Simulation summary

P2Br4 [P-1] by r2SCAN+rVV10 => NN P–Br separation 2.25 angstrom